{"compound": "CsMn2SbBr2", "space_group": "P222", "method": "DFT (r2SCAN)", "density [g/cm³]": 4.27, "energy above competing phases [meV/atom]": 71, "cohesive energy [eV/atom]": 3.09}
{"compound": "orthorhombic LaMoN3", "space_group": "Pna21", "method": "DFT (r2SCAN)", "electronic permittivity by r2SCAN": 11.74}
{"compound": "hexagonal InO", "space_group": "P63/mmc", "system": "ISPIN = 1", "method": "DFT (r2SCAN)", "theoretical band gap [eV]": 0.00}
{"compound": "tetragonal Ca2CoH4", "space_group": "I4/mmm", "method": "DFT (r2SCAN)", "volume [Å³ per atom]": 12.6}
{"compound": "tetragonal BaCV", "space_group": "P4/nmm", "method": "DFT (r2SCAN)", "remark": "the magnetic order is undecided", "magnetic moment [μB per atom]": 0.00}
{"compound": "rhombohedral Al3VZr2", "space_group": "R-3m", "method": "DFT (r2SCAN)", "bulk modulus [GPa]": 119}
{"compound": "cubic F4Ge (211)", "space_group": "I-43m", "method": "DFT (r2SCAN)", "surface energy [J/m²]": 0.07}
{"compound": "triclinic Co13K11O24", "space_group": "P1", "method": "r2SCAN+U", "largest atomic moment [μB]": 2.75, "magnetisation [T]": 0.03, "lead of parallel spins over the best other order [meV per magnetic atom]": -216}